Sc5Ge2Sb2 (space group Cmce) by DFT (r2SCAN) (remark: the magnetic order is undecided) → largest atomic magnetic moment 0.09 μB, Js 0.04 T, magnitude of the spin polarization at the Fermi level 27 %, E(lowest non-FM order) − E(FM) 0.0 meV per magnetic atom
Be35MoSe36 (space group Cm) by DFT (r2SCAN) (remark: the magnetic order is undecided) → largest atomic magnetic moment 1.30 μB, Js 0.02 T, E(lowest non-FM order) − E(FM) 0.0 meV per magnetic atom